| Formula | Space group | System | Theory | Remark | Result |
|---|---|---|---|---|---|
| SnCl2 | C2/m, #12 | neutral V_Cl center (site 1 of 3), 27-atom cell | rVV10 | - | net spin magnetic moment per cell 0.993 Bohr magnetons; largest local magnetic moment (spin contribution) 0.161 Bohr magnetons |
| CaCuTeF | P4/nmm | - | hybrid DFT (HSE06) | - | theoretical band gap 2.7 eV |
| Zr2S3Te | C2/m | - | rVV10 | - | mean density of states in a window of roughly ±0.4 eV centred on EF 0.230 states/eV per atom |
| M'-LuTaO4 | P2/c, #13 | Te_Lu center, 1 in 4 | mBJ | - | net spin magnetic moment per cell 1 Bohr magnetons; largest local magnetic moment (spin contribution) 0.535 Bohr magnetons |
| GaAl3N3P | Cm, #8 | - | DFT (r2SCAN) | - | mean density of states in a window of roughly ±0.4 eV centred on EF 0.087 states/eV per atom |
| Mg3TiZn8 | P3m1, #156 | Sn_Mg center (next to 4 Mg and 12 Zn), 1 in 9 | optB88-vdW | - | mean density of states in a window of roughly ±0.4 eV centred on EF 0.528 states/eV per atom |
| SnS2 | R-3m, #166 | Ag_Sn center (site 1 of 2), 1 in 12 | r2SCAN+rVV10 | doubtful: the moment doesn't fit the electron count, so bands are partly filled on this k-mesh | net spin magnetic moment per cell 0.778 Bohr magnetons; largest local magnetic moment (spin contribution) 0.139 Bohr magnetons |
| ZrRuCoGa | F-43m, #216 | (110) surface, 4.3 Å film | hybrid DFT (HSE06) | doubtful | WF 4.0 eV |